Calculated properties

- Cs4MnF6 (space group R-3c): r²SCAN+U volume 22.8 Å³ per atom
- silver hexafluorotantalate (space group R-3): r²SCAN elastic constant (C15) -4.4 GPa
- NaCd2AlSe4 (space group I-42m): r²SCAN+rVV10 hole mass (in the ab plane) 1.1 m_e, hole mass (along c) 0.62 m_e
- Mg3RhAg2 (space group P4/mmm): r²SCAN states at the Fermi level per eV per atom of its element (Rh 4d) 0.30, states at the Fermi level per eV per atom of its element (Ag 4d) 0.028